When an O vacancy with added H and F near the interface of monoclinic HfO2(001) on amorphous SiO2 (z = 0.2 Å into m-HfO₂, with z = 0 at interface 1) is calculated with HISS (remark: one site in one model; the defect moves or rebonds away from this site; includes a wider rearrangement of the stack; not checked against measurements), the passivation reaction energy (negative if exothermic) exchanging atoms with H2 molecules and F2 molecules (Fermi level at mid-gap of monoclinic HfO2) is -3.21 eV and the passivation reaction energy (negative if exothermic) from HF (Fermi level at mid-gap of monoclinic HfO2) is -0.17 eV.